Simulation summary

## Sr<sub>4</sub>SnTe<sub>5</sub> (space group No. 139), under uniaxial strain of -1.5% in the [001] direction
r2SCAN meta-GGA results
energy relative to the unstrained cell: 2.313 meV/atom
uniaxial stress, positive in tension: -1.385 GPa

## PbSnSeTe (space group No. 38), +2% isotropic strain within the (010) plane
DFT-LDA results
energy relative to the unstrained cell: 4.263 meV/atom
mean in-plane stress, positive in tension: 1.116 GPa

## In<sub>3</sub>SbSe<sub>2</sub> (space group No. 139), under uniaxial strain of +2.4% in the [110] direction
MACE-MPA-0 (machine-learned potential) results
energy relative to the unstrained cell: 3.209 meV/atom
uniaxial stress, positive in tension: 1.524 GPa

## TiAl3-type VPt<sub>3</sub>, under uniaxial strain of +0.75% in the [110] direction
MEAM (force field) results
energy relative to the unstrained cell: 0.840 meV/atom
uniaxial stress, positive in tension: 2.602 GPa